monoclinic TiMo2Zr6N3 (space group C2/m, monoclinic) by PBEsol+DMFT => calculated band gap 0.00 eV
Sc2TiNbO7 (space group Cm) by GGA-PBEsol => elastic Debye temperature 485.7 K
MgCuP (space group P63mc) by OFR2 => formation energy -0.42 eV per atom
Ge4S2SeTe (space group Cm), at 2 GPa by LDA => volume 20.6 Å³ per atom
1T-SnSSe, +3% uniaxial strain parallel to [11-20] by PBEsol on HSE06 bands + spin-orbit coupling => electron mobility at 300 K (mean over directions) 100.9 cm²/(V s), electron mobility at 300 K (along the stress) 142.6 cm²/(V s), electron mobility at 300 K (across the stress, on average) 80.00 cm²/(V s), hole mobility at 300 K (mean over directions) 13.99 cm²/(V s), hole mobility at 300 K (along the stress) 8.623 cm²/(V s), hole mobility at 300 K (across the stress, on average) 16.67 cm²/(V s)
orthorhombic TaW5 (space group Cmmm, orthorhombic), under an applied pressure of 1.5 GPa by HSE => lowest optical phonon at the zone centre (negative if imaginary) 157.6 cm⁻¹
tetragonal MgInAlSe4 (space group I-4, tetragonal), +1.5% (110) biaxial strain by GGA-PBEsol => static dielectric constant 9.2
orthorhombic ordered Sc0.6In0.2Al0.2N (space group Imm2, orthorhombic) by HSE => lowest optical phonon at the zone centre (negative if imaginary) -134.0 cm⁻¹
trigonal Ti2GeO6 (space group P-31m, trigonal) by GGA-PBEsol => static dielectric constant 70.8
tetragonal PdO, +2% uniaxial strain parallel to [001] by OFR2 => calculated band gap 0.00 eV [expt.: unstrained PdO (P42/mmc): band gap 1.0 eV]
tetragonal Sr2SeH2 (space group I4/mmm, tetragonal) by GGA-PBEsol => hole mass (harmonic mean over directions) 0.891 m_e, shear modulus (Hill average) 24.18 GPa, Young's modulus (Hill average) 61.32 GPa, elastic constant C11 104.1 GPa, elastic constant C12 12.52 GPa
orthorhombic TiSnS2Se2 (space group Imm2, orthorhombic) by PET-OMAD-S (machine-learned potential) => volume 22.6 Å³ per atom
tetragonal YZrPt (space group P4/nmm, tetragonal) by AM05 => formation energy -0.77 eV per atom
Tl3VSe4 (space group I-43m) by rVV10 => volume 30.1 Å³ per atom
tetragonal CaZn4Si3 (space group P4/mmm, tetragonal) by r²SCAN => lattice constant a 4.240 Å, lattice constant c 7.754 Å, density 4.597 g/cm³, mean distance to the nearest neighbour 2.551 Å
monoclinic BaSrSnTe3 (space group C2/m, monoclinic) by GGA-PBEsol => mean electronic relative permittivity 9.433, long-wavelength refractive index (mean over directions) 3.071
monoclinic Ba4Cd2BiAsSb2 (space group Pm, monoclinic) by MS0 => calculated smallest direct gap 0.564 eV
cubic PdAl2 (space group Fm-3m, cubic) by optPBE-vdW => lowest optical phonon at the zone centre (negative if imaginary) 228.3 cm⁻¹
orthorhombic NbP2 (space group Immm, orthorhombic) by r²SCAN+rVV10 => calculated band gap 0.00 eV
orthorhombic PbSbO2I (space group Cmcm, orthorhombic) by vdW-DF3-opt1 => mean electron effective mass 0.28 electron masses
monoclinic Nb5Ga (space group P2/m, monoclinic) by optPBE-vdW => volume 17.7 Å³ per atom
LaLuCo2Si2 (space group Imma) by rMS-RPBEl (remark: doubtful: it includes the strain energy of another functional's geometry) => formation energy -0.67 eV per atom
tetragonal AlNbO4 (space group I41md, tetragonal) by GGA-PBEsol => lowest optical phonon at the zone centre (negative if imaginary) 68.21 cm⁻¹, mean electronic relative permittivity 5.256, mean linear thermal expansion coefficient at 300 K 6.072 10⁻⁶/K, thermal expansion coefficient across the c axis at 300 K 4.783 10⁻⁶/K, thermal expansion coefficient along the c axis at 300 K 8.649 10⁻⁶/K, mean Grüneisen parameter at 300 K 1.372
trigonal Al6N5P (space group P31m, trigonal) by GGA-PBEsol => volume 11.7 Å³ per atom
NaAgTe (space group Cmme) by LDA => transverse speed of sound in a polycrystal 1.340 km/s, elastic Debye temperature 147.1 K
InGaNAs (space group Pmn21) by HSE => formation energy -0.14 eV per atom
tetragonal Cd5In2S8 (space group I-4m2, tetragonal) by PET-OMAD-S (machine-learned potential) => shear modulus (Hill average) 16.66 GPa, Young's modulus (Hill average) 44.35 GPa, elastic constant C11 68.20 GPa, elastic constant C12 24.35 GPa, elastic constant C13 38.39 GPa, elastic constant C33 55.71 GPa
monoclinic MgMn3SeTe3 (space group C2, monoclinic), at the lattice parameters of MgMn3STe3 by HSE => largest spin moment on one atom 4.394 μB
MnCo5Ni2 (space group I4/mmm) by HSE => calculated band gap 0.00 eV
rhombohedral Sc2CF2 (space group R-3m, rhombohedral) by mTASK (remark: doubtful) => mean electron effective mass 0.74 electron masses
tetragonal Ca3MgCu2 (space group P4/mmm, tetragonal) by r²SCAN => formation energy -0.01 eV per atom
Pt2RhAl (space group P4/mmm) by GGA-PBEsol => elastic Debye temperature 378.2 K